transition-state theory with Eckart tunneling on PBE0-D3(BJ)//ωB97X-D3(BJ) gives SiClF(CH3)2 + HF → SiClF2CH3 + CH4 (gas-phase protonolysis) (remark: the same calculation in ωB97M-V missed its lab check on rates) a log10 k at 100 °C (high-pressure limit, k in cm³ molecule⁻¹ s⁻¹) of -32.5, a log10 k at 200 °C (high-pressure limit, k in cm³ molecule⁻¹ s⁻¹) of -28.6, a log10 k at 300 °C (high-pressure limit, k in cm³ molecule⁻¹ s⁻¹) of -25.9 and a log10 k at 400 °C (high-pressure limit, k in cm³ molecule⁻¹ s⁻¹) of -24.0.